Simulation summary

According to HSE06-D3(BJ) on r2SCAN+rVV10 geometries, one O2 molecule on free-standing monolayer h-BN with a ten-atom hole (two fused rings) whose 8 rim atoms each carry one H (the relaxed defect's two sides differ, and one is called the upper, chemisorbed) (remark: bonds of the sheet break open; the molecule pulls one of the sheet's atoms from its place; one such state, which may not be the lowest) has a computed electronic bandgap at the Gamma point (periodic sheet, 94 atoms) of 5.46 eV.